Calculated properties

optB88-vdW//r2SCAN+rVV10 run on bare W(110) slab, reaction MoO2(acac)2 → MoO(acac)2* + O* (MoO2(acac)2 = bis(acetylacetonato)dioxomolybdenum) at a full inhibitor layer of acetylacetone (enol) (bound by Hacac → C5H7O2* + ½ H2; 2.7 per nm²), lateral cell area: 1.48 nm² (remark: not checked against measurements; from a constrained structure, not a true saddle; other bonds change too; the inhibitors move aside, over an unknown barrier; the top may be a constrained point on the way into the layer) finished: transition-state energy (relative to the separated reactants) = -0.10 eV, shift of the transition-state energy by the inhibitor (inhibited less uninhibited surface, each at its best site) = 5.35 eV
transition-state theory on HSE06-D3(BJ)//r2SCAN+rVV10 run on amorphous HfO₂ surface with an OH density of 6.7 nm⁻², reaction O-[C3H9Si]* + GaMe3 → O-GaMe2* + [C3H9Si]Me (GaMe3 = trimethylgallium) at a full inhibitor layer of (dimethylamino)trimethylsilane (bound by SiMe3(NMe2) + H* → SiC3H9* + C2H7N; 2.5 per nm²), less one molecule per cell,, at a gas pressure of 10 Pa, in a 1.19 nm² simulation cell (remark: not checked against measurements; one patch of a glass that a learned potential made; with estimated vibrations) finished: log10 of the rate constant of the reaction from the adsorbed state in s⁻¹ (250 °C) = -10.4
transition-state theory on rev-vdW-DF2//r2SCAN+rVV10 run on bare Ru(101̄0) slab, tetrakis(dimethylamido)hafnium adsorbed on a full inhibitor layer of aniline (bound by aniline → C6H6N* + ½ H2; 3.3 per nm²), less one molecule per cell,, at a gas pressure of 10 Pa, in a 0.92 nm² simulation cell (remark: not checked against measurements; crowded by its periodic images; its electronic state is in doubt; r2SCAN+rVV10's magnetism here may be an artefact; with estimated vibrations) finished: log10 of the equilibrium fractional coverage by the intact molecule, ignoring reactions (250 °C) = -5.5
optB88-vdW//r2SCAN+rVV10 run on pristine TiN(100), reaction NiCp2 → Ni(C5H5)* + C5H5* (NiCp2 = bis(cyclopentadienyl)nickel) at a full inhibitor layer of butanethiol (bound by BuSH → C4H9S* + ½ H2; 5.6 per nm²), less one molecule per cell,, lateral cell area: 1.78 nm² (remark: not checked against measurements; from a constrained structure, not a true saddle; the inhibitors move aside, over an unknown barrier; the reference layer relaxed to a lower form) finished: transition-state energy (relative to the separated reactants) = 3.61 eV, activation barrier (from the adsorbed state) = 4.26 eV, shift of the transition-state energy by the inhibitor (inhibited less uninhibited surface, each at its best site) = 5.34 eV
transition-state theory on HSE06-D3(BJ)//r2SCAN+rVV10 run on SiOCH, modeled as methylated amorphous SiO₂ with 2.8 Si-CH₃ and 1.4 OH per nm², reaction O-H* + AlHMe2 → O-AlHMe* + CH4 (AlHMe2 = hydridodimethylaluminium) at a full inhibitor layer of (dimethylamino)trimethylsilane (bound by SiMe3(NMe2) + H* → SiC3H9* + C2H7N; 0.7 per nm²), at a gas pressure of 10 Pa, in a 1.45 nm² simulation cell (remark: not checked against measurements; one patch of a glass that a learned potential made; the slab may have a lower form; with estimated vibrations) finished: log10 of the net rate per site in s⁻¹, ignoring competing reactions (150 °C) = -9.0, log10 of the net rate per site in s⁻¹, ignoring competing reactions (250 °C) = -7.6, log10 of the net rate per site in s⁻¹, ignoring competing reactions (350 °C) = -6.6
transition-state theory on r2SCAN+rVV10 run on bare Cu(111) slab, reaction HfCp2Me2 → HfC11H13* + CH3* (HfCp2Me2 = bis(cyclopentadienyl)dimethylhafnium) at a full inhibitor layer of acetylacetone (enol) (bound by Hacac → C5H7O2* + ½ H2; 2.7 per nm²), less one molecule per cell,, at a gas pressure of 10 Pa, in a 1.48 nm² simulation cell (remark: not checked against measurements; a lower path may exist; from a constrained structure, not a true saddle; the inhibitors move aside, over an unknown barrier; the product can fall back, so it assumes a further step that takes 1 s; with estimated vibrations) finished: log10 of the net rate per site in s⁻¹, ignoring competing reactions (150 °C) = -6.5, log10 of the net rate per site in s⁻¹, ignoring competing reactions (250 °C) = -8.0, log10 of the net rate per site in s⁻¹, ignoring competing reactions (350 °C) = -9.0